Relaxed structures from a DFT study of Ce on Al's site in GaAl7N8 (Cm)

They can include metastable forms and reference structures, such as a clean host or a free molecule. Learned potentials proposed many of the starting structures, and made any amorphous part.

A periodic cell (Al27CeGa4N32, charge -1, atomic moments summing to 1.4 μB), relaxed in r2SCAN:
64
Lattice="-5.0094 -6.2314 -5.3961 5.0094 -6.2314 5.3961 -5.0098 -6.2314 5.3975" pbc="T T T"
Al -5.009 -7.798 -2.7
N -4.38 -9.37 -1.869
Al -2.495 -9.347 -1.823
Al -2.433 -6.29 -1.762
Al -2.395 -3.051 -1.762
N -4.253 -6.513 -1.621
N -1.907 -9.355 -0.008
N -6.929 -9.308 -0.029
Ga -5 -9.308 -0.042
Al -4.995 -6.253 0.039
N -1.918 -6.233 0.047
Ga 0.003 -6.234 0.032
Al 0.01 -3.119 0.033
N -1.869 -3.117 0.053
Al -7.421 -10.904 0.829
N -4.488 -10.93 0.867
Al -2.609 -10.905 0.866
Al -2.498 -7.8 0.914
N 0.615 -7.838 0.926
Al -2.496 -4.673 0.921
N 0.633 -4.645 0.923
N 0.636 -1.605 0.918
N -4.378 -7.785 0.964
N -6.88 -14.043 2.681
Al -5.013 -14.021 2.674
N -1.916 -14.023 2.706
N -6.943 -10.907 2.702
Al -4.973 -10.906 2.693
N -2.294 -10.894 2.689
Ce 0.036 -10.891 2.704
Al -5.013 -7.777 2.702
N -1.891 -7.807 2.711
Al 0.017 -7.718 2.715
N -1.899 -4.672 2.713
Al -0.006 -4.655 2.689
N -4.413 -15.551 3.536
N -4.385 -6.251 3.543
Al -2.52 -15.577 3.586
N -4.468 -12.492 3.586
Al -2.583 -12.484 3.601
N -4.504 -9.32 3.627
Al -2.613 -9.325 3.609
Al -2.499 -6.237 3.596
N 0.597 -6.166 3.571
Al 2.49 -6.221 3.568
N 0.799 -9.026 3.721
Al -4.995 -15.555 5.314
N -1.916 -12.47 5.39
N -1.972 -9.344 5.386
Ga -0.002 -9.349 5.414
N -1.872 -6.268 5.374
Al 0.01 -6.25 5.361
N 3.019 -6.226 5.373
Ga 4.994 -6.246 5.391
N -4.236 -17.08 5.967
Al -2.498 -14.023 6.3
Al -2.487 -10.908 6.294
N 0.634 -10.946 6.347
Al -2.493 -7.787 6.3
Al 2.498 -7.786 6.304
N 0.616 -7.734 6.331
N -1.869 -13.979 8.072
N -1.881 -10.905 8.088
Al 0.016 -10.911 8.11

A periodic cell (Al27CeGa4N32, charge -3, atomic moments summing to 1.3 μB), relaxed in r2SCAN with forces of up to 0.13 eV/Å left:
64
Lattice="-5.0094 -6.2314 -5.3961 5.0094 -6.2314 5.3961 -5.0098 -6.2314 5.3975" pbc="T T T"
Al -5.002 -7.795 -2.739
N -4.391 -9.378 -1.905
Al -2.518 -9.348 -1.844
Al -2.445 -6.279 -1.755
Al -2.395 -3.05 -1.754
N -4.284 -6.494 -1.628
N -6.827 -9.255 -0.056
N -1.976 -9.31 -0.057
Al -0.008 -9.42 0.028
Ga -4.922 -9.286 -0.047
Al -4.997 -6.276 0.048
Ga 0 -6.231 0.034
Al 0.018 -3.06 0.035
Ga -0.055 -12.295 0.128
N -1.931 -6.222 0.058
N -1.871 -3.106 0.065
Al -2.471 -10.976 0.828
Al -7.141 -10.904 0.851
N -4.515 -10.878 0.905
Al -2.511 -7.8 0.915
N 0.641 -7.823 0.879
Al -2.518 -4.663 0.921
N 0.622 -4.613 0.882
N 0.716 -1.603 0.921
N -4.377 -7.748 0.994
Ce 0.045 -10.9 2.559
Al -0.035 -7.791 2.646
Al -0.055 -4.643 2.637
N -6.903 -14.033 2.697
N -1.921 -14.023 2.701
Al -4.904 -10.896 2.72
N -2.319 -10.91 2.717
N -1.937 -7.804 2.706
Al -5.006 -7.743 2.743
N -1.943 -4.647 2.705
Al -5.049 -14.058 2.752
N -6.869 -10.907 2.774
N 0.486 -6.192 3.39
Al 2.37 -6.243 3.487
N -4.441 -15.587 3.607
Al -2.539 -15.575 3.623
N -4.455 -12.512 3.597
Al -2.577 -12.495 3.605
N -4.49 -9.292 3.642
Al -2.607 -9.326 3.596
N -4.372 -6.229 3.598
Al -2.47 -6.222 3.646
N 0.783 -9.053 3.73
Al 0.286 -6.283 5.331
N 2.293 -6.324 5.281
N -1.902 -12.456 5.389
N -1.953 -9.361 5.364
Ga -0.012 -9.346 5.43
N -1.71 -6.292 5.36
N -3.897 -17.008 6.03
Al -2.485 -14.036 6.279
N 0.604 -10.96 6.333
Al -2.501 -10.899 6.279
Al -2.427 -7.759 6.28
Al 2.417 -7.809 6.318
N 0.54 -7.851 6.437
N -1.87 -13.988 8.058
N -1.902 -10.914 8.071
Al 0.002 -10.927 8.14

A periodic cell (Al27CeGa4N32, charge -2, atomic moments summing to 0.8 μB), relaxed in r2SCAN with forces of up to 0.30 eV/Å left:
64
Lattice="-5.0094 -6.2314 -5.3961 5.0094 -6.2314 5.3961 -5.0098 -6.2314 5.3975" pbc="T T T"
Al -4.986 -7.836 -2.707
N -4.363 -9.393 -1.87
Al -2.485 -9.373 -1.815
Al -2.449 -6.288 -1.752
Al -2.415 -3.049 -1.758
N -4.295 -6.495 -1.638
N -6.838 -9.255 -0.064
N -1.89 -9.368 -0.004
Ga -4.938 -9.297 -0.03
Al -4.997 -6.288 0.049
Ga -0.003 -6.218 0.034
Al 0.009 -3.062 0.035
Ga -0.06 -12.316 0.099
N -1.931 -6.241 0.055
N -1.88 -3.117 0.056
Al -7.201 -10.889 0.836
Al -2.532 -10.997 0.85
N -4.509 -10.885 0.919
Al -2.492 -7.818 0.924
N 0.625 -7.818 0.897
Al -2.519 -4.675 0.912
N 0.619 -4.611 0.893
N 0.688 -1.586 0.936
N -4.361 -7.765 0.989
Ce 0.072 -10.904 2.579
Al -0.047 -4.641 2.648
N -6.904 -14.046 2.714
Al -5.047 -14.037 2.727
N -1.9 -14.012 2.689
Al -4.949 -10.896 2.726
N -2.275 -10.901 2.714
Al -5.009 -7.751 2.736
N -1.919 -7.816 2.713
Al -0.025 -7.75 2.674
N -1.936 -4.651 2.699
N -6.904 -10.912 2.756
N 0.497 -6.175 3.419
Al 2.382 -6.243 3.49
N -4.416 -15.569 3.553
Al -2.519 -15.567 3.597
N -4.453 -12.5 3.597
Al -2.572 -12.488 3.604
N -4.496 -9.3 3.64
Al -2.615 -9.33 3.605
N -4.376 -6.23 3.59
Al -2.469 -6.226 3.643
N 0.756 -9.051 3.722
Al -4.955 -15.579 5.339
Al 0.265 -6.277 5.336
N 2.343 -6.329 5.282
N -1.905 -12.456 5.39
N -1.965 -9.355 5.373
Ga -0.023 -9.336 5.431
N -1.74 -6.277 5.374
N -3.962 -16.952 6.013
Al -2.488 -14.032 6.282
N 0.602 -10.96 6.311
Al -2.502 -10.897 6.287
Al -2.441 -7.76 6.292
Al 2.416 -7.82 6.311
N 0.539 -7.835 6.415
N -1.875 -13.993 8.055
N -1.888 -10.921 8.074
Al 0.014 -10.927 8.114

A periodic cell (Al27CeGa4N32, charge -2, atomic moments summing to 1.8 μB), relaxed in r2SCAN with forces of up to 0.35 eV/Å left:
64
Lattice="-5.0094 -6.2314 -5.3961 5.0094 -6.2314 5.3961 -5.0098 -6.2314 5.3975" pbc="T T T"
Al -5.023 -7.845 -2.691
N -4.386 -9.409 -1.871
Al -2.504 -9.342 -1.822
Al -2.518 -6.244 -1.809
Al -2.441 -3.078 -1.76
N -4.341 -6.604 -1.559
N -6.928 -9.327 -0.032
Ga -5 -9.331 -0.035
N -1.92 -9.346 -0.017
N -1.932 -6.24 0.017
Ga -0.009 -6.229 0.008
N -1.867 -3.107 0.048
Al 0.01 -3.125 0.019
Al -5.021 -6.299 0.085
Al -7.465 -10.932 0.862
N -4.429 -10.932 0.879
Al -2.551 -10.903 0.891
Al -2.509 -7.796 0.901
N 0.607 -7.828 0.919
Al -2.528 -4.674 0.865
N 0.625 -4.648 0.916
N 0.607 -1.611 0.92
N -4.384 -7.815 0.991
N -6.88 -14.035 2.703
Al -5.016 -13.988 2.688
N -1.917 -14.029 2.701
N -6.851 -10.869 2.697
Al -4.959 -10.896 2.694
N -2.163 -10.896 2.703
Ce 0.245 -10.905 2.692
Al -5.013 -7.807 2.721
N -1.902 -7.79 2.696
Al -0.004 -7.719 2.706
N -1.925 -4.671 2.678
Al -0.028 -4.669 2.672
N -4.42 -15.534 3.519
N -4.391 -6.259 3.52
Al -2.53 -15.582 3.584
N -4.415 -12.472 3.584
Al -2.528 -12.474 3.607
N -4.443 -9.33 3.635
Al -2.552 -9.33 3.609
Al -2.507 -6.23 3.586
N 0.593 -6.161 3.558
Al 2.483 -6.228 3.569
N 0.755 -8.974 3.769
Al -5.018 -15.536 5.304
N -1.852 -6.258 5.349
N -1.924 -12.472 5.419
N -1.981 -9.322 5.417
Ga -0.024 -9.302 5.445
Ga 4.986 -6.25 5.374
Al 0.025 -6.234 5.359
N 3.016 -6.234 5.37
N -4.269 -17.073 5.872
Al -2.509 -14.051 6.315
Al -2.497 -10.901 6.305
N 0.591 -10.943 6.325
Al 2.496 -7.786 6.303
Al -2.521 -7.726 6.331
N 0.62 -7.708 6.352
N -1.872 -13.991 8.088
N -1.887 -10.904 8.097
Al 0.009 -10.905 8.11

A periodic cell (Al27CeGa4N32, atomic moments summing to 0.9 μB), relaxed in r2SCAN:
64
Lattice="-5.0094 -6.2314 -5.3961 5.0094 -6.2314 5.3961 -5.0098 -6.2314 5.3975" pbc="T T T"
Al -4.997 -7.845 -2.681
N -4.372 -9.391 -1.857
Al -2.487 -9.356 -1.823
Al -2.447 -6.294 -1.766
Al -2.412 -3.045 -1.761
N -4.288 -6.502 -1.639
N -1.964 -12.442 -0.013
N -1.9 -9.359 -0.008
N -6.942 -9.307 -0.037
Ga -5.013 -9.323 -0.039
N -1.936 -6.234 0.041
Ga -0.01 -6.23 0.036
N -1.882 -3.105 0.049
Al -0.003 -3.107 0.037
Al -4.99 -6.297 0.054
Al -7.434 -10.904 0.819
N -4.496 -10.929 0.883
Al -2.62 -10.896 0.864
Al -2.494 -7.808 0.912
N 0.613 -7.841 0.923
Al -2.507 -4.666 0.903
N 0.631 -4.637 0.918
N 0.614 -1.567 0.924
N -4.376 -7.806 0.961
N -6.894 -14.043 2.676
Al -5.024 -14.007 2.68
N -1.894 -13.996 2.703
N -6.98 -10.903 2.698
Al -5.004 -10.901 2.701
N -2.271 -10.896 2.692
Ce 0.026 -10.89 2.691
Al -5.021 -7.787 2.692
N -1.887 -7.814 2.705
Al 0.018 -7.712 2.715
N -1.904 -4.665 2.696
Al -0.007 -4.664 2.683
N -4.408 -15.549 3.516
N -4.375 -6.246 3.494
Al -2.514 -15.566 3.57
N -4.479 -12.481 3.591
Al -2.601 -12.483 3.607
N -4.511 -9.319 3.631
Al -2.624 -9.319 3.604
Al -2.49 -6.235 3.576
N 0.601 -6.169 3.579
Al 2.495 -6.212 3.572
N 0.763 -9.053 3.724
Al -4.992 -15.553 5.295
Ga -5.012 -6.245 5.314
N -1.901 -12.459 5.379
N -1.96 -9.344 5.376
Ga 0.002 -9.283 5.449
N -1.884 -6.263 5.364
Al -0.001 -6.235 5.363
N -4.262 -17.095 5.971
Al -2.501 -14.016 6.293
Al -2.488 -10.905 6.291
N 0.606 -10.936 6.284
Al -2.503 -7.781 6.293
Al 2.51 -7.769 6.306
N 0.627 -7.702 6.343
N -1.881 -13.979 8.072
N -1.878 -10.905 8.08
Al 0.015 -10.902 8.073

A periodic cell (Al55CeGa8N64, charge +1), relaxed in r2SCAN:
128
Lattice="-10.0192 -6.2314 0.0014 10.0192 -6.2314 -0.0014 -0.0004 -6.2314 10.7936" pbc="T T T"
N -1.994 -6.224 0.003
Al 5.013 -6.217 0.003
N -1.93 -3.118 0.01
Al -0.014 -3.122 0.002
Ga 5.007 -3.134 0
Al -2.498 -10.898 0.912
N 0.363 -10.861 0.929
Ce 2.567 -10.919 0.909
Al -7.511 -7.882 0.893
N -4.387 -7.784 0.943
Al -2.511 -7.795 0.922
N 0.604 -7.821 0.919
Al 7.509 -7.787 0.919
Al 2.496 -7.694 0.896
N 5.627 -7.738 0.94
N -4.508 -4.714 0.93
Al -2.541 -4.668 0.912
Al 2.493 -4.679 0.912
N 5.627 -4.708 0.93
N 0.597 -4.64 0.929
N 0.613 -1.585 0.92
Al 0.001 -14.016 2.705
N -1.958 -10.899 2.731
N -6.92 -7.768 2.695
Al -5.01 -7.788 2.711
N -1.893 -7.802 2.707
Al 0 -7.794 2.706
N 3.096 -7.8 2.695
Al 5.006 -7.788 2.71
N 8.125 -7.781 2.704
N -1.926 -4.668 2.7
Al -0.015 -4.67 2.703
N 3.102 -4.677 2.702
Al 5.006 -4.675 2.703
Al -0.089 -10.898 2.752
Al 5.088 -10.909 2.794
N 3.212 -10.909 2.978
Al -2.519 -12.468 3.612
N 0.596 -12.45 3.596
Al -7.505 -9.351 3.602
N 0.63 -9.356 3.559
N -4.44 -9.345 3.606
Al -2.543 -9.338 3.609
N 5.628 -9.323 3.617
Al 7.522 -9.332 3.605
N -4.356 -6.258 3.585
Al -2.471 -6.244 3.611
N 0.584 -6.23 3.597
Al 2.489 -6.225 3.598
N 5.611 -6.234 3.567
N 0.617 -3.113 3.559
Al 2.496 -12.495 3.684
Al 2.52 -9.314 3.686
N -1.907 -12.461 5.401
Al -0.006 -12.46 5.406
N 3.059 -12.477 5.444
Ga 5.011 -12.47 5.414
N -6.921 -9.346 5.402
Al -5.013 -9.345 5.405
N -1.962 -9.345 5.399
Ga -0.014 -9.346 5.407
N 3.114 -9.331 5.444
Al 5.02 -9.341 5.413
N 8.067 -9.347 5.402
Ga 10.014 -9.348 5.399
N -1.897 -6.229 5.408
Al 0.003 -6.228 5.403
N 3.044 -6.231 5.396
Ga 4.999 -6.233 5.403
Al -2.499 -14.016 6.305
N 0.608 -13.987 6.319
Al 2.497 -14.026 6.304
Al -7.514 -10.901 6.302
N -4.402 -10.871 6.319
Al -2.508 -10.906 6.304
N 0.616 -10.936 6.319
Al 2.51 -10.901 6.317
N 5.624 -10.873 6.323
Al 7.517 -10.907 6.306
N -4.389 -7.826 6.323
Al -2.5 -7.784 6.307
N 0.608 -7.755 6.32
Al 2.498 -7.79 6.301
N 5.632 -7.817 6.319
N 0.616 -4.704 6.327
N -1.896 -14.021 8.097
Al -0.005 -14.014 8.094
N 3.113 -13.996 8.065
N -6.909 -10.901 8.114
Al -4.998 -10.904 8.096
N -1.89 -10.907 8.093
Al 0.006 -10.905 8.097
N 3.104 -10.903 8.1
Al 4.999 -10.904 8.097
N 8.116 -10.908 8.103
Al 10.013 -10.905 8.098
Al -5.009 -7.784 8.09
N -1.895 -7.779 8.1
Al -0.002 -7.788 8.097
N 3.114 -7.825 8.061
Al 5.01 -7.799 8.085
Al 2.49 -15.526 8.915
Al -7.493 -12.519 8.919
N -4.365 -9.345 8.936
Al -2.514 -15.576 8.982
N 0.591 -15.577 8.999
N -4.393 -12.468 8.965
Al -2.5 -12.462 8.974
N 0.616 -12.464 8.964
Al 2.518 -12.454 8.992
N 5.588 -12.463 8.993
Al 7.485 -12.462 8.981
Al 2.495 -9.357 8.986
Al -2.475 -9.345 8.982
N 0.585 -9.343 9
N 5.617 -9.348 8.954
N 0.633 -6.228 8.963
N 3.128 -15.35 10.66
N -6.814 -12.707 10.657
N -1.954 -15.559 10.782
Al -0.081 -15.535 10.77
Ga 5.068 -15.516 10.756
Al -4.935 -12.541 10.751
Ga -0.03 -12.45 10.792
N 8.022 -12.474 10.782
N 3.106 -12.419 10.792
N 3.053 -9.398 10.783
Ga -0.074 -6.267 10.767

A periodic cell (Al55CeGa8N64, charge -1, atomic moments summing to 1.4 μB), relaxed in r2SCAN with forces of up to 0.18 eV/Å left:
128
Lattice="-10.0192 -6.2314 0.0014 10.0192 -6.2314 -0.0014 -0.0004 -6.2314 10.7936" pbc="T T T"
N 3.108 -6.181 0.004
Al 5.017 -6.219 0.007
N 3.047 -3.157 0
N -1.918 -3.122 0
Al -0.007 -3.124 -0.001
Ga 5.004 -3.125 0.009
Al -2.443 -10.896 0.908
N 0.199 -10.86 0.924
Ce 2.515 -10.918 0.905
Al -7.511 -7.827 0.907
N -4.373 -7.78 0.946
Al -2.508 -7.786 0.915
N 0.6 -7.816 0.912
Al 7.511 -7.793 0.911
Al 2.506 -7.729 0.898
N 5.638 -7.739 0.941
N -4.451 -4.713 0.92
Al -2.531 -4.668 0.904
Al 2.5 -4.674 0.912
N 5.65 -4.705 0.925
N 0.604 -4.642 0.925
N 0.597 -1.602 0.914
Al 0.007 -14.013 2.699
Al -4.996 -10.907 2.698
Al -0.093 -10.904 2.743
N -6.896 -7.814 2.715
Al -5.005 -7.789 2.709
N -1.885 -7.805 2.703
Al 0.01 -7.804 2.699
N 3.113 -7.771 2.707
Al 5.01 -7.791 2.706
N 8.129 -7.783 2.701
N -1.908 -4.67 2.698
Al -0.005 -4.672 2.698
N 3.113 -4.681 2.701
N -1.975 -10.901 2.754
Al -4.937 -4.679 2.773
N 3.271 -10.908 3.031
Al -2.516 -12.471 3.615
N 0.565 -12.46 3.616
Al 2.487 -12.48 3.602
Al -7.493 -9.36 3.6
N 0.611 -9.357 3.572
N -4.432 -9.347 3.609
Al -2.54 -9.339 3.612
Al 2.518 -9.336 3.625
N 5.649 -9.32 3.612
Al 7.528 -9.333 3.597
N -4.335 -6.262 3.578
Al -2.463 -6.246 3.603
N 0.588 -6.231 3.595
Al 2.498 -6.225 3.594
N 5.617 -6.236 3.569
N 0.624 -3.118 3.557
N -1.916 -12.465 5.411
Al -0.011 -12.464 5.409
N 3.037 -12.484 5.411
Ga 4.984 -12.467 5.384
N -6.923 -9.354 5.402
Al -5.016 -9.345 5.402
N -1.972 -9.344 5.408
Ga -0.019 -9.346 5.404
N 3.098 -9.325 5.424
Al 5 -9.345 5.391
N 8.066 -9.35 5.399
N -1.897 -6.229 5.405
Al 0.003 -6.231 5.399
N 3.039 -6.23 5.395
Ga 4.994 -6.235 5.399
Ga -0.005 -3.118 5.394
Al -2.509 -14.02 6.303
N 0.601 -13.993 6.318
Al 2.491 -14.022 6.284
Al -7.516 -10.904 6.301
N -4.405 -10.873 6.317
Al -2.513 -10.908 6.307
N 0.609 -10.938 6.319
Al 2.506 -10.903 6.29
N 5.612 -10.874 6.311
Al 7.506 -10.909 6.298
N -4.398 -7.818 6.315
Al -2.51 -7.783 6.304
N 0.602 -7.754 6.319
Al 2.491 -7.795 6.288
N 5.623 -7.826 6.314
N 0.61 -4.706 6.321
N 3.105 -13.993 8.039
N 3.105 -7.824 8.042
N -1.898 -14.022 8.089
Al -0.004 -14.02 8.093
N -6.909 -10.902 8.092
Al -5.003 -10.905 8.097
N -1.881 -10.907 8.091
Al 0.014 -10.906 8.096
N 3.097 -10.902 8.089
Al 4.989 -10.904 8.088
N 8.106 -10.908 8.095
Al 10.012 -10.908 8.098
Al -5.021 -7.79 8.085
N -1.899 -7.78 8.093
Al -0.003 -7.786 8.094
Al 4.997 -7.793 8.084
Al 2.499 -15.528 8.923
Al -7.488 -12.515 8.936
N -4.355 -9.345 8.923
N 5.605 -9.348 8.947
N 0.625 -6.233 8.949
Al -2.526 -15.572 8.977
N 0.586 -15.578 8.99
N -4.379 -12.467 8.954
Al -2.496 -12.462 8.972
N 0.622 -12.466 8.956
Al 2.527 -12.461 8.994
N 5.577 -12.464 8.984
Al 7.477 -12.466 8.977
Al -2.475 -9.347 8.979
N 0.588 -9.344 8.994
Al 2.501 -9.348 8.991
N 3.167 -15.284 10.607
N -6.772 -12.76 10.61
N -1.972 -15.535 10.761
Al -0.091 -15.54 10.771
Ga 5.049 -15.526 10.758
Al -4.949 -12.531 10.754
N -1.977 -12.453 10.788
Ga -0.017 -12.453 10.79
N 8.008 -12.491 10.764
Ga -0.071 -6.263 10.771

A periodic cell (Al55CeGa8N64, atomic moments summing to 0.9 μB), relaxed in r2SCAN with forces of up to 0.18 eV/Å left:
128
Lattice="-10.0192 -6.2314 0.0014 10.0192 -6.2314 -0.0014 -0.0004 -6.2314 10.7936" pbc="T T T"
N 3.108 -6.182 0
Al 5.016 -6.219 0.005
N -1.922 -3.119 0.006
Al -0.009 -3.121 0.001
Ga 5.009 -3.132 0.003
Al -2.467 -10.896 0.908
N 0.23 -10.862 0.926
Ce 2.509 -10.922 0.905
Al -7.502 -7.865 0.886
N -4.386 -7.781 0.945
Al -2.517 -7.787 0.917
N 0.603 -7.823 0.913
Al 7.501 -7.793 0.914
Al 2.505 -7.709 0.888
N 5.627 -7.741 0.941
N -4.471 -4.714 0.927
Al -2.537 -4.668 0.908
Al 2.495 -4.679 0.912
N 5.64 -4.707 0.928
N 0.6 -4.641 0.926
N 0.612 -1.587 0.915
Al 0.004 -14.014 2.699
N -1.981 -10.899 2.749
Al -0.11 -10.9 2.748
N -6.921 -7.78 2.7
Al -5.015 -7.784 2.708
N -1.892 -7.804 2.703
Al 0.003 -7.798 2.698
N 3.095 -7.791 2.7
Al 5.001 -7.792 2.707
N 8.126 -7.781 2.7
N -1.917 -4.669 2.699
Al -0.012 -4.671 2.7
N 3.106 -4.677 2.701
Al 5.013 -4.675 2.698
Al 5.074 -10.909 2.781
N 3.233 -10.909 3.016
Al -2.526 -12.471 3.612
N 0.588 -12.451 3.596
Al -7.503 -9.352 3.598
N 0.624 -9.358 3.557
N -4.446 -9.342 3.606
Al -2.551 -9.336 3.609
N 5.634 -9.322 3.614
Al 7.522 -9.333 3.599
N -4.351 -6.259 3.581
Al -2.471 -6.244 3.605
N 0.583 -6.231 3.594
Al 2.49 -6.226 3.594
N 5.606 -6.238 3.567
N 0.618 -3.114 3.556
Al 2.499 -12.482 3.667
Al 2.524 -9.328 3.672
N -1.91 -12.462 5.401
Al -0.007 -12.462 5.401
N 3.051 -12.482 5.441
Ga 5.001 -12.469 5.403
N -6.924 -9.349 5.4
Al -5.018 -9.345 5.403
N -1.965 -9.344 5.399
Ga -0.015 -9.346 5.399
N 3.107 -9.326 5.444
Al 5.011 -9.342 5.404
N 8.065 -9.348 5.398
Ga 10.012 -9.349 5.394
N -1.9 -6.229 5.405
Al 0.001 -6.229 5.398
N 3.039 -6.23 5.393
Ga 4.993 -6.233 5.401
Al -2.504 -14.016 6.301
N 0.603 -13.989 6.315
Al 2.493 -14.028 6.299
Al -7.518 -10.902 6.299
N -4.403 -10.872 6.315
Al -2.509 -10.907 6.302
N 0.611 -10.936 6.316
Al 2.508 -10.901 6.309
N 5.618 -10.873 6.318
Al 7.512 -10.908 6.301
N -4.393 -7.824 6.32
Al -2.504 -7.785 6.304
N 0.602 -7.755 6.316
Al 2.492 -7.789 6.297
N 5.627 -7.819 6.316
N 0.61 -4.705 6.323
N -1.898 -14.02 8.09
Al -0.005 -14.017 8.092
N 3.107 -13.998 8.055
N -6.909 -10.902 8.097
Al -5.002 -10.904 8.095
N -1.886 -10.906 8.09
Al 0.009 -10.905 8.096
N 3.099 -10.903 8.097
Al 4.993 -10.904 8.092
N 8.11 -10.908 8.098
Al 10.011 -10.906 8.099
Al -5.018 -7.79 8.089
N -1.897 -7.78 8.095
Al -0.003 -7.787 8.094
N 3.107 -7.823 8.051
Al 5.001 -7.794 8.084
Al 2.495 -15.531 8.928
Al -7.489 -12.514 8.932
N -4.36 -9.346 8.93
N 5.608 -9.347 8.948
Al -2.524 -15.572 8.975
N 0.585 -15.577 8.995
N -4.386 -12.466 8.959
Al -2.499 -12.461 8.973
N 0.619 -12.465 8.959
Al 2.523 -12.459 8.993
N 5.579 -12.464 8.986
Al 7.475 -12.465 8.974
Al 2.498 -9.352 8.987
Al -2.475 -9.346 8.982
N 0.586 -9.343 8.997
N 0.626 -6.23 8.958
N 3.15 -15.313 10.634
N -6.792 -12.743 10.63
N -1.976 -15.542 10.767
Al -0.102 -15.538 10.766
Ga 5.052 -15.527 10.758
Al -4.949 -12.533 10.752
N -1.983 -12.455 10.792
Ga -0.023 -12.453 10.791
N 8 -12.488 10.769
Ga 9.927 -12.499 10.764
N 3.053 -9.402 10.785

A periodic cell (Al27CeGa4N32, charge +1), relaxed in HSE06 with forces of up to 0.10 eV/Å left:
64
Lattice="-5.0094 -6.2314 -5.3961 5.0094 -6.2314 5.3961 -5.0098 -6.2314 5.3975" pbc="T T T"
Al -4.994 -7.771 -2.71
N -4.372 -9.338 -1.876
Al -2.49 -9.347 -1.835
N -4.412 -6.216 -1.798
Al -2.507 -6.262 -1.708
N -6.883 -9.129 -0.133
Ga -4.943 -9.285 -0.047
N -1.971 -9.338 -0.027
Al -0.082 -9.312 -0.026
Ga -0.001 -6.234 0.014
Al 0.012 -3.109 0.018
N -1.942 -6.248 0.061
N -1.887 -3.096 0.063
Ce -7.446 -10.914 0.906
N -4.51 -10.94 0.918
Al -2.531 -10.899 0.895
N 0.381 -10.867 0.918
Al -2.51 -7.803 0.912
N 0.625 -7.839 0.908
N -4.388 -7.739 0.93
Al -2.486 -4.668 0.928
N 0.613 -4.643 0.92
N 0.63 -1.563 0.91
N -6.908 -13.991 2.691
Al -5.004 -14.013 2.699
N -1.878 -13.979 2.668
N -1.969 -10.902 2.704
Al -0.086 -10.901 2.738
Al -5.004 -7.793 2.702
N -1.88 -7.841 2.665
Al 0.015 -7.811 2.685
N -1.898 -4.669 2.736
Al 0.007 -4.673 2.696
Al -4.928 -10.907 2.786
N -6.811 -10.909 2.971
Al -2.512 -15.517 3.515
Al -2.478 -6.295 3.517
N -4.418 -15.576 3.601
N -4.366 -12.49 3.586
Al -2.485 -12.467 3.61
N 0.632 -9.362 3.56
N -4.397 -9.32 3.622
Al -2.511 -9.344 3.604
N -4.38 -6.233 3.565
N 0.614 -6.242 3.552
Al 2.499 -6.229 3.558
Al 2.528 -9.314 3.69
N -1.802 -6.462 5.259
Al 0.084 -6.305 5.347
N -1.887 -12.419 5.398
Al 0.011 -12.446 5.41
N -1.937 -9.395 5.391
Ga 0.005 -9.366 5.406
Ga 4.929 -6.262 5.365
N 2.991 -6.233 5.369
Al -2.498 -13.933 6.291
Al -2.503 -10.91 6.306
N 0.637 -10.935 6.326
Al -2.488 -7.872 6.286
N 0.631 -7.788 6.328
Al 2.506 -7.781 6.309
N -1.897 -14.038 8.09
N -1.884 -10.907 8.091
Al 0.015 -10.906 8.096

A periodic cell (Al27CeGa4N32, net moment 1 μB), relaxed in HSE06:
64
Lattice="-5.0094 -6.2314 -5.3961 5.0094 -6.2314 5.3961 -5.0098 -6.2314 5.3975" pbc="T T T"
Al -4.992 -7.769 -2.709
N -4.369 -9.34 -1.885
Al -2.494 -9.341 -1.843
N -4.412 -6.215 -1.794
Al -2.496 -6.244 -1.708
Al -2.469 -3.099 -1.709
N -6.85 -9.073 -0.169
Ga -4.952 -9.294 -0.044
N -1.987 -9.321 -0.043
Al -0.099 -9.316 -0.025
Ga -0.004 -6.237 0.011
Al 0.01 -3.106 0.016
N -1.944 -6.253 0.072
N -1.888 -3.088 0.073
Ce -7.491 -10.921 0.906
N -4.468 -10.941 0.918
Al -2.495 -10.898 0.896
N 0.241 -10.866 0.921
Al -2.518 -7.805 0.911
N 0.626 -7.841 0.906
N -4.387 -7.736 0.935
Al -2.483 -4.668 0.926
N 0.61 -4.643 0.919
N 0.635 -1.563 0.909
N -6.908 -13.989 2.689
Al -5.004 -14.013 2.699
N -1.874 -13.969 2.656
N -1.987 -10.902 2.73
Al -0.105 -10.901 2.738
N -1.877 -7.852 2.652
Al -5.003 -7.791 2.703
Al 0.016 -7.814 2.684
N -1.899 -4.669 2.731
Al 0.003 -4.672 2.696
Al -4.931 -10.907 2.783
N -6.774 -10.909 3.04
Al -2.499 -15.508 3.526
Al -2.464 -6.304 3.527
N 0.619 -6.24 3.54
N -4.416 -15.574 3.6
N -4.36 -12.498 3.59
Al -2.485 -12.472 3.619
N 0.633 -9.364 3.562
N -4.391 -9.312 3.625
Al -2.511 -9.34 3.613
N -4.374 -6.232 3.565
Al 2.498 -6.233 3.552
N -1.765 -6.519 5.222
Al 0.08 -6.301 5.347
N -1.888 -12.41 5.408
Al 0.009 -12.45 5.412
N -1.938 -9.405 5.399
Ga 0.003 -9.361 5.405
Ga 4.919 -6.259 5.367
N 2.979 -6.245 5.356
Al -2.487 -13.948 6.28
Al -2.505 -10.91 6.31
N 0.638 -10.935 6.325
Al -2.476 -7.86 6.271
N 0.634 -7.791 6.332
Al 2.503 -7.777 6.308
N -1.895 -14.037 8.09
N -1.878 -10.907 8.092
Al 0.023 -10.905 8.098
